Calculated properties

## ordered AlP0.5As0.25Sb0.25 (R3m, No. 160), neutral antisite P on the Al sublattice (P_Al) (next to 1 As and 3 Sb), 32-atom cell, μ_i = μ_i(pure element)
r²SCAN results
defect formation enthalpy ΔH_f: 1.9 eV

## Al6NbTi (C2/m, No. 12), neutral Al vacancy defect (Vac_Al) (next to 8 Al, 1 Nb and 3 Ti), 24-atom cell, μ_i = μ_i(pure element)
r²SCAN+rVV10 results
defect formation enthalpy ΔH_f: 3.0 eV

## MoTaSe4 (P-6m2, No. 187), neutral antisite Se on the Ta sublattice (Se_Ta), 24-atom cell, μ_i = μ_i(pure element)
PBE+D3(BJ) results
defect formation enthalpy ΔH_f: 3.7 eV

## ordered In1.5Ga0.5O3 (R3, No. 146), neutral In vacancy defect (Vac_In) (site 1 of 3), 40-atom cell, μ_i = μ_i(pure element)
AM05 results
remark: doubtful: it includes the strain energy of another functional's geometry
defect formation enthalpy ΔH_f: 8.6 eV